Q: What does HSE03 give for V5Mo2 in I4/mmm (at 2.5 GPa)?
A: The D(E) averaged from about 0.2 eV below to about 0.2 eV above EF is 1.004 states/eV per atom.